HSE12s predicts that tin on the zinc site (6-fold site) in Zr₃Zn₃N (Fd-3m, #227) (1-in-12 replacement) has an electronic DOS in a window of about ±0.4 eV centered on the Fermi energy of 0.520 states/eV per atom.
mBEEF gives TaNiSi (F-43m) an electronic DOS in a window of about ±0.4 eV centered on the Fermi energy of 0.728 states/eV per atom.
HSEsol predicts that Ti₁₇Sn (Pmmm, #47) (intermediate pair configuration) has an electronic DOS in a window of about ±0.4 eV centered on the Fermi energy of 0.634 states/eV per atom.
r2SCAN+SOC predicts that the neutral argon interstitial in Ba₃Ga₂Si₂ (Immm, #71) (vs. pure elements, 35 atoms/cell) (remark: doubtful: it includes the strain energy of another functional's geometry) has a formation enthalpy of 2.2 eV.
PBEsol predicts that V2Al3 (P4/m) has an elastic constant C33 of 190.9 GPa, an elastic constant C44 of 119.5 GPa, a polycrystalline Poisson's ratio ν (Hill average) of 0.263, a longitudinal sound velocity v_l (polycrystalline) of 7.585 km/s, an isotropic aggregate V_S of 4.300 km/s and a Debye characteristic temperature from elastic data of 588.8 K.
optPBE-vdW predicts that the (110) surface of Hf2Nb2Zn (I4/mmm) (9.4 Å film) has a surface energy of 1.9 J m⁻².
HSE06 gives Y₃AgZn₂(110) (P4/mmm, #123) (10.0 Å thick film) an electronic DOS in a window of about ±0.2 eV centered on the Fermi energy of 0.704 states/eV per atom.
MS0 predicts that Rb₂Cd₂OSe₂(010) (C2/m, #12) (10.6 Å thick film) (remark: doubtful: it includes the strain energy of another functional's geometry) has a surface energy of 0.4 J m⁻².
r²SCAN gives SrCa3MgZn3 (Fmmm) a mean atomic volume of 27 Å³/atom.
r2SCAN+SOC predicts that a neutral scandium-on-zirconium antisite defect in ScZrS (P4/nmm, #129) (vs. pure elements, 24 atoms/cell) has a formation enthalpy of -0.3 eV.
OFR2 gives Ti₄Ag₃Au₅ (Imm2, #44) (remark: doubtful: it includes the strain energy of another functional's geometry) a mixing enthalpy with respect to P4/nmm TiAg₂ and P4/nmm TiAu₂ of -6.141 meV per atom.
HSE06 predicts that Ga substituting for Zn (site 1 of 2) in La5Zn3 (P4/mmm) (1 in 12) has an electronic DOS in a window of about ±0.4 eV centered on the Fermi energy of 0.815 states/eV per atom.
PBEsol predicts that a neutral yttrium-site vacancy in YSeF (P4/nmm, #129) (simulation box of 24 atoms) (remark: doubtful) has a net magnetic moment of the simulation cell (spin only) of 0.108 Bohr magnetons and a largest local magnetic moment (spin contribution) of 0.034 Bohr magnetons.
vdW-DF3-opt2 predicts that the (110) surface of Zr2TaRh (P4/mmm) (4.6 Å film) has an electronic DOS in a window of about ±0.2 eV centered on the Fermi energy of 1.127 states/eV per atom.
PBEsol gives Ba₄CuAu₃As₄ (Imm2, #44) a calculated E_g of 0.0 eV.
r²SCAN predicts that Sr₃Au₂Sn₂ (C2/m, #12) has a separation of the closest pair of atoms of 2.824 Å.
HSE06 gives Ag₂HgSiS₃Se(010) (Cm, #8) (3.9 Å thick film) an electron affinity of 4.5 eV.
HSE06 predicts that KCuSe(11-20) (P6₃/mmc, #194) (4.1 Å thick film) has a mean nearest-neighbour distance of 2.542 Å, a distance between the top and bottom atomic planes of the slab of 3.033 Å and a separation of the closest pair of atoms of 2.258 Å.
PBEsol predicts that HfGeO₄(100) (P-42₁m, #113) (11.6 Å thick film) has an IP of 7.6 eV.
MEAM (force field) gives the (100) surface of Mn3Ni (I4/mmm) (3.5 Å film) a surface energy of 1.7 J m⁻².
SevenNet-0 (machine-learned potential) predicts that Ir₃Sn₄ (P-1, #2) has a mean atomic volume of 21 Å³/atom.
r²SCAN predicts that boron on the silicon site (site 2 of 2) in ZrNb₂Si₂C₅ (P3m1, #156) (1-in-8 replacement) has an energy of substitution of 2.6 eV.
LDA predicts that NiCuS₄ (C2/c, #15) (remark: doubtful: it includes the strain energy of another functional's geometry) has a formation energy per atom of -0.3 eV/atom.
PBEsol predicts that V7Pt (I4/mmm) (remark: without LO-TO splitting) has a highest-frequency Γ mode without LO–TO splitting of 320 cm-1.
PET-OMat-S (machine-learned potential) predicts that Pt₁₂SiGe₃ (P-42m, #111) (remark: doubtful: the cell and its end members may not have kept one structure) has a mixing enthalpy with respect to I4/mcm Pt₃Ge and I4/mcm Pt₃Si of 1.764 meV per atom.
r²SCAN gives the (11-20) surface of RbGaSbH (P3m1) (6.5 Å film) an IP of 4.0 eV.
GFN1-xTB (tight binding) gives In₆NP₃As₂ (Cm, #8) a modulus of rigidity (Hill average) of 18.92 GPa, a Young's modulus (Voigt–Reuss–Hill average) of 51.25 GPa, a polycrystalline Poisson's ratio ν (Hill average) of 0.354 and a Vickers hardness H_V from an empirical formula of 2.857 GPa.
r²SCAN gives NiRh₂S₄ (I4₁/amd, #141) an a of 6.828 Å and a lattice parameter c of 9.684 Å.
DD-RSH-CAM gives a neutral oxygen-site vacancy (site 1 of 3) in Hf₃ZrO₈ (C2/m, #12) (simulation box of 36 atoms) a calculated widest DOS gap near the Fermi level E_F of 3.605 eV and a calculated E_gap (HOMO-LUMO) of 2.789 eV.
HSE06 predicts that Y₂Hf₂Ir₃(10-11) (R-3m, #166) (3.9 Å thick film) has an electronic DOS in a window of about ±0.2 eV centered on the Fermi energy of 0.665 states/eV per atom.
HSE06 gives a neutral selenium-site vacancy in Sn₂SSe (R3m, #160) (simulation box of 28 atoms) a calculated widest DOS gap near the Fermi level E_F of 0.520 eV and a calculated E_gap (HOMO-LUMO) of 0.520 eV.
PBEsol gives a neutral Sc vacancy (site 2 of 4) in Sc7GaN8 (C2/m) (32-atom cell) (remark: doubtful) a net magnetic moment of the simulation cell (spin only) of 0.309 Bohr magnetons and a largest local magnetic moment (spin contribution) of 0.072 Bohr magnetons.